Calculated properties

formula  system  method  remark  result
Ru(0001), with a quarter layer of O in hcp hollows (2×2)  Sn atom (bonded to 4 N, and to 2 Ru of the surface) of intact adsorbed Sn(NMe2)4, coverage 0.99 per nm²  r2SCAN on r2SCAN+rVV10 geometries  at best metastable, as a reacted form is lower; a bond of the surface opens  ground-state QTAIM charge of Sn 1.69 e; q_Bader(Sn) with the core hole (hole charge included) 1.75 e; adsorbate's uptake of Bader electrons in response to core ionisation (overstates the charge transfer) 0.90
gas-phase dissociation Cu(NEtMe)⁺ → Cu + NEtMe⁺ (rearranged)  -  ωB97M-V//ωB97X-D3(BJ)  not checked against measurements  dissociation energy D_0 0.49 eV